crystal, symmetry, method, result
Zr3Ag5, P4/mmm, DFT (PBEsol), elastic constant C33 124.5 GPa; elastic constant C44 69.40 GPa; Poisson's ratio (Hill average) 0.349; longitudinal speed of sound in a polycrystal 4.240 km/s; transverse speed of sound in a polycrystal 2.041 km/s; elastic Debye temperature 257.2 K
YLa4Se5, "I4/mmm, #139", DFT (PBEsol), elastic constant C33 198.6 GPa; elastic constant C44 16.41 GPa; Poisson's ratio (Hill average) 0.304; longitudinal speed of sound in a polycrystal 4.397 km/s; transverse speed of sound in a polycrystal 2.331 km/s; elastic Debye temperature 260.3 K
Zn2PCl, I-42d, DFT (PBEsol), elastic constant C33 79.03 GPa; elastic constant C44 24.15 GPa; highest zone-centre vibration of the computed cell 412.1 cm⁻¹; Poisson's ratio (Hill average) 0.338
ordered Mg0.8Hg0.2Se0.2Te0.8, "I-4, #82", DFT (PBEsol), elastic constant C33 49.25 GPa; elastic constant C44 17.86 GPa; highest zone-centre vibration of the computed cell 280.6 cm⁻¹; Poisson's ratio (Hill average) 0.355; longitudinal speed of sound in a polycrystal 3.490 km/s; transverse speed of sound in a polycrystal 1.653 km/s
FeLaCN, "P4/nmm, #129", DFT (PBEsol), elastic constant C33 286.5 GPa; elastic constant C44 77.93 GPa; Poisson's ratio (Hill average) 0.305; longitudinal speed of sound in a polycrystal 6.445 km/s; transverse speed of sound in a polycrystal 3.410 km/s; elastic Debye temperature 497.4 K
RhRuSr2Si2, "P-4m2, #115", DFT (PBEsol), elastic constant C33 13.63 GPa; elastic constant C44 29.77 GPa; Poisson's ratio (Hill average) 0.163
AgMgSr, "P4/nmm, #129", DFT (PBEsol), elastic constant C33 46.63 GPa; elastic constant C44 18.90 GPa; Poisson's ratio (Hill average) 0.305; longitudinal speed of sound in a polycrystal 3.497 km/s; transverse speed of sound in a polycrystal 1.851 km/s; elastic Debye temperature 204.1 K
Pt2NiAl3, P4/mmm, r2SCAN meta-GGA, elastic constant C33 216.3 GPa; elastic constant C44 101.8 GPa; Poisson's ratio (Hill average) 0.394